According to RPBE on r2SCAN geometries, Ta-for-Ru substitution in amorphous Ru₇₂B₂₈ (mean across local environments, one per site) (remark: not checked against measurements; a learned potential made the glass; only 2 sites gave a value; sites were chosen for an easy hop of the host's atom) has an energy barrier for hopping into an adjacent Ru vacancy of 0.73 eV.